Computed values

compound, case, functional, remark, result
amorphous indium gallium zinc oxide with an atomic ratio of In:Ga:Zn = 4:2:3, "O atom (bonded to 2 In and 2 Zn; 3.25 Å from the defect) at interstitial H (charge +1; as a hydroxyl; nearest metals Zn at 2.4 Å, In at 2.5 Å, Zn at 2.5 Å, In at 2.6 Å and In at 2.6 Å)", r²SCAN, such values missed their lab check; a learned potential made the glass, C_Q(¹⁷O) 2.80 MHz; asymmetry parameter η of the electric field gradient tensor 0.71
a-InGaZnO4 obtained at a quenching rate of 270 K ps⁻¹, "O atom (bonded to 2 In and 2 Zn; 3.94 Å from the defect) at interstitial H (charge +1; as a hydroxyl; nearest metals Zn at 2.3 Å, In at 2.6 Å, Ga at 2.6 Å, Zn at 2.7 Å and In at 3.0 Å)", r²SCAN, such values missed their lab check; a learned potential made the glass, C_Q(¹⁷O) -1.58 MHz; asymmetry parameter η of the electric field gradient tensor 0.74
amorphous indium gallium zinc oxide with an atomic ratio of In:Ga:Zn = 2:2:1, "O atom (bonded to 2 In and 1 Ga; 3.39 Å from the defect) at interstitial H (charge -1; as a hydroxyl; nearest metals Zn at 2.4 Å, Ga at 2.5 Å, In at 2.5 Å, In at 3.0 Å and Ga at 3.2 Å)", r²SCAN, "such values missed their lab check; a learned potential made the glass; it may ionize in a larger cell; metals trap two of the electrons, and in HSE06 such forms are almost never as stable as charge +1", C_Q(¹⁷O) 5.37 MHz; asymmetry parameter η of the electric field gradient tensor 0.42
amorphous indium gallium zinc oxide with an atomic ratio of In:Ga:Zn = 5:1:6, "O atom (bonded to 2 In and 1 Zn; 3.27 Å from the defect) at interstitial H (charge +1; as a hydroxyl; nearest metals In at 2.5 Å, In at 2.7 Å, In at 2.7 Å, Zn at 2.8 Å and Zn at 3.0 Å)", LAK on r2SCAN geometries, such values missed their lab check; a learned potential made the glass, C_Q(¹⁷O) 2.27 MHz
Ga2O3 (amorphous), "O atom (bonded to 3 Ga; 3.07 Å from the defect) at an O vacancy holding one H (charge -1; as H on metal; the missing O was bonded to 4 Ga; nearest metals Ga at 1.9 Å, Ga at 2.1 Å, Ga at 2.2 Å, Ga at 2.3 Å and Ga at 3.2 Å)", LAK on r2SCAN geometries, "such values missed their lab check; a learned potential made the glass; metals trap two of the electrons, and in HSE06 such forms are almost never as stable as charge +1", C_Q(¹⁷O) 4.15 MHz